Calculated properties

ferroelectric orthorhombic hafnia, complex of Ta replacing Hf and Si replacing Hf, energetically preferred configuration in each charge state by DD-r2SCAN (remark: not checked against measurements) → lowest principal value of the elastic dipole (positive if it expands the crystal) (charge +1, Fermi level at the valence band top) -16.1 eV, middle principal value of the elastic dipole (positive if it expands the crystal) (charge +1, Fermi level at the valence band top) -4.6 eV, highest principal value of the elastic dipole (positive if it expands the crystal) (charge +1, Fermi level at the valence band top) 6.9 eV
diamond cubic Si (Fd-3m), Au on Si's site next to Ga on Si's site, charge +1, spin 1/2, about Cs symmetry, nucleus: Si with 3 Si at 2.33 to 2.37 Å and 1 Au at 2.44 Å, 4.09 Å from the atom with the most spin, mean of 2 alike by HSE06 hybrid DFT (remark: rough, as it's sensitive to the k-mesh; the isotropic part lacks core polarization) → isotropic ²⁹Si hyperfine coupling a -16.1 MHz, axial ²⁹Si hyperfine coupling b (A∥ = a + 2b) -9.45 MHz
single B atom on a pristine freestanding 1H-WSe₂ monolayer by rev-vdW-DF2 on r2SCAN+rVV10 geometries (remark: r2SCAN+rVV10 missed the one such barrier measured; bonds of the sheet break open; a lower site may be missing; the top is no saddle, but the path's highest minimum; a trap on the path costs more to leave; only between two bound sites, not for getting free; partly strain, at r2SCAN+rVV10's lattice constant) → barrier to pass through the sheet from where it lands 0.00 eV
alpha-calcium fluoride, O replacing F, spin state with total moment 1 μB for defect charge +2 and 0 μB for defect charge +1 by r2SCAN meta-GGA (remark: one charge would lose its carrier to a band) → mass-weighted displacement ΔQ between the charge states (+2/+1) 4.00 amu^½ Å, largest displacement of an atom between the charge states (+2/+1) 0.38 Å